First-principles data

Compound; Space group; System; Functional; Remark; Result
the aqueous equilibrium [Hf(OH)4(H2O)2] + C2H6O2 ⇌ [Hf(C2H5O2)(OH)3(H2O)] + 2 H2O; -; ligand, in any protonation state: ethylene glycol; PBE0-D3(BJ)/SMD//B3LYP-D4 with no outer waters; not checked against measurements, and ωB97M-V/SMD's mean absolute error on binding constants is 8.1 log units; logarithm of the equilibrium constant (log_10 K) at 25 °C 1.4
amorphous oxide with a metal composition of In:Ga:Zn = 2:2:1; -; "O atom (bonded to 2 In and 1 Zn; 2.96 Å from the defect) at interstitial H (charge -1; as H on metal; nearest metals Zn at 1.6 Å, In at 2.1 Å, Ga at 2.7 Å, In at 2.8 Å and In at 3.3 Å)"; r²SCAN; "such values missed their lab check; a learned potential made the glass; usually not the lowest form at this charge; includes a lasting rearrangement of the glass"; "¹⁷O quadrupolar coupling constant C_Q 4.88 MHz; electric-field-gradient (EFG) asymmetry η 0.38"
isolated Ag atom on suspended pristine graphene; -; adsorption site, 72-atom periodic sheet; r2SCAN+rVV10; -; electron work function at the surface on the atom's side 4.35 eV
Y-doped tetragonal (P42/nmc) Hf0.5Zr0.5O2 with Y on 12.5% of cation sites and compensating vacancies on 3.12% of O sites; -; epitaxial constraint: polar phase (111), biaxial strain 0%, orientation of lowest energy for this phase, 1 SQS, Hf14Zr14Y4O62; GGA-PBEsol; "not checked against measurements; the tetragonal cell is distorted, and is tetragonal only on average"; one third of the trace of the optical dielectric tensor 5.20
CsCl-type ruthenium monoaluminide; -; In atom occupying an Al lattice site; GGA-PBEsol; not checked against measurements; "formation energy relative to the unstrained crystal at -1.5% hydrostatic volume strain 138 meV; formation energy relative to the unstrained crystal at +1.5% hydrostatic volume strain -132 meV; E_f(ε) − E_f(0) for biaxial strain ε = -2% in the (001) plane 197 meV; E_f(ε) − E_f(0) for biaxial strain ε = +2% in the (001) plane -180 meV; strain-induced shift in formation energy, uniaxial stress along [100], ε = -1% 32 meV; strain-induced shift in formation energy, uniaxial stress along [100], ε = +1% -32 meV"
electron-induced dipolar dissociation of gaseous MoO2(OH)2 into MoO2(OH)⁺ and OH⁻; -; -; PBE0-D3(BJ)//ωB97X-D3(BJ); not checked against measurements; thermochemical reaction threshold ΔE(0 K) 11.95 eV
gas-phase reaction BMe2(CH2Ph) → BMe2 + CH2Ph; -; -; a collision-limit estimate on r2SCAN-D4//PBE0-D3(BJ); not checked against measurements; "log10(k∞,max/s⁻¹) at 200 °C -18.3; log10(k∞,max/s⁻¹) at 300 °C -11.6; log10(k∞,max/s⁻¹) at 400 °C -6.9"
monoclinic ZrO2; P21/c; vacancy of Zr, net spin 0 μB at charge -2 and 1 μB at charge -3, in a metastable form at charge -3; DD-r2SCAN; "one charge is never the lowest (negative U); one vibration describes it poorly; from an extrapolated curve; such values missed their lab check"; "HR factor, q = -2, starting at the q = -3 geometry 42; HR factor, q = -3, starting at the q = -2 geometry 120"